Computed values

At the PET-MAD-S 1.6 (machine-learned potential) level, monoclinic Cd6SSe4Te (#12) (remark: without LO-TO splitting) shows a highest zone-center phonon of 212 cm⁻¹.
According to PET-OMAD-S (machine-learned potential), tetragonal ordered Mg0.25Cd0.25Zn0.5S (#121) has a lowest optical phonon at the zone centre (negative if imaginary) of 72.94 cm⁻¹.
At the MACE-MPA-0 (machine-learned potential) level, tetragonal DyOSn (#129) (remark: not the ground state) shows a lowest optical phonon at the zone centre (negative if imaginary) of 19.30 cm⁻¹.
At the DFT-r2SCAN level, Ti4O5 (I4/m) (-1% biaxial strain in the (001) plane) shows a theoretical band gap of 0.00 eV.
At the DFT-PBEsol level, monoclinic ordered AuInTe0.25Se1.75 (#6) shows an electron effective mass of 0.33 electron masses.
According to DFT-HSE06, IrGe4 (P3121) (+2% uniaxial strain along [11-20]) has a theoretical band gap of 0.00 eV.
According to DFT-r2SCAN, monoclinic Br2ClCs2ISn (#6) has a hole mass (harmonic mean over directions) of 2.033 m_e.
At the DFT-PBEsol level, D019 Co3Mo (-1% uniaxial strain along [1-100]) shows a density of states within about 0.2 eV of the Fermi level of 0.840 states/eV per atom, a spin polarisation near the Fermi level of 1.01 %, a largest spin moment on one atom of 0.315 μB, an energy relative to the unstrained cell of 1.464 meV/atom and a uniaxial stress, positive in tension of -4.155 GPa.